First-principles data

Formula & Symmetry & Theory & Remark & Result \\
\hline
Cs3PrN2 & #113 & r2SCAN & 4f moments left out; the magnetic order is undecided & maximum atomic magnetic moment μ_max 0.14 μ_B; μ_0M_s 0.02 T; magnitude of the spin polarisation P at the Fermi energy 26 % \\
Ti2Mn3Al & Cmcm & r2SCAN & the magnetic order is undecided & maximum atomic magnetic moment μ_max 2.99 μ_B; μ_0M_s 0.15 T; magnitude of the spin polarisation P at the Fermi energy 1 % \\
CaMnBeAs2 & #156 & r2SCAN & - & maximum atomic magnetic moment μ_max 3.88 μ_B; μ_0M_s 0.00 T; E(lowest non-FM order) − E(FM) -214 meV per magnetic atom \\
TaFeB & P-62m & r2SCAN & - & maximum atomic magnetic moment μ_max 1.64 μ_B; μ_0M_s 0.12 T; magnitude of the spin polarisation P at the Fermi energy 28 %; E(lowest non-FM order) − E(FM) -107 meV per magnetic atom \\
MnFeAl & #107 & r2SCAN & - & maximum atomic magnetic moment μ_max 3.39 μ_B; μ_0M_s 1.69 T; magnitude of the spin polarisation P at the Fermi energy 67 % \\
Zr4Mo3Mn5 & #187 & r2SCAN & - & maximum atomic magnetic moment μ_max 3.42 μ_B; μ_0M_s 0.00 T; magnitude of the spin polarisation P at the Fermi energy 0.00 %; E(lowest non-FM order) − E(FM) -153 meV per magnetic atom \\
Ba4Mn2TaSbO11F & #107 & r2SCAN & - & maximum atomic magnetic moment μ_max 3.85 μ_B; μ_0M_s 0.01 T; magnitude of the spin polarisation P at the Fermi energy 25 %; E(lowest non-FM order) − E(FM) -22 meV per magnetic atom \\
SrCu2F6 & #15 & r2SCAN & - & maximum atomic magnetic moment μ_max 0.76 μ_B; μ_0M_s 0.00 T; E(lowest non-FM order) − E(FM) -1 meV per magnetic atom \\
Bi2CuCoO6 & P-1 & r²SCAN+U+rVV10 & the magnetic order is undecided & maximum atomic magnetic moment μ_max 2.54 μ_B; μ_0M_s 0.00 T; E(lowest non-FM order) − E(FM) -60 meV per magnetic atom \\
Mn3CoNi4 & #12 & r2SCAN & - & maximum atomic magnetic moment μ_max 3.54 μ_B; μ_0M_s 0.89 T; magnitude of the spin polarisation P at the Fermi energy 59 %; E(lowest non-FM order) − E(FM) -32 meV per magnetic atom \\
WCo2Pt & #225 & r2SCAN & - & maximum atomic magnetic moment μ_max 1.87 μ_B; μ_0M_s 0.00 T; magnitude of the spin polarisation P at the Fermi energy 0.00 %; E(lowest non-FM order) − E(FM) -91 meV per magnetic atom \\
La6Gd2O11 & #164 & r2SCAN & - & maximum atomic magnetic moment μ_max 6.90 μ_B; μ_0M_s 0.00 T; E(lowest non-FM order) − E(FM) -33 meV per magnetic atom \\